Computed values

transition-state theory on rev-vdW-DF2//r2SCAN+rVV10 run on methylated amorphous SiO2 as a model for SiOCH, with 2.8 Si–CH3 nm⁻² and 1.4 OH nm⁻², reaction O-H* + Hf(NMe2)4 → O-Hf(NMe2)3* + HNMe2 (Hf(NMe2)4 = tetrakis(dimethylamido)hafnium) at a full inhibitor layer of (dimethylamino)trimethylsilane (bound by SiMe3(NMe2) + H* → SiC3H9* + C2H7N; 0.7 per nm²), surface cell area 1.45 nm², p = 10 Pa (remark: not checked against measurements; from a constrained structure, not a true saddle; one patch of a glass that a learned potential made; the slab may have a lower form; the top may be a constrained point on the way into the layer; with estimated vibrations) finished: Arrhenius activation energy of the reaction from the adsorbed state at 250 °C = 0.64 eV, log10 of the rate constant from the adsorbed state in s⁻¹ at 250 °C = 3.8, lg(k_rev/s⁻¹), T = 250 °C = 0.1, lg of the reactive collision probability at the surface at 250 °C = -9.0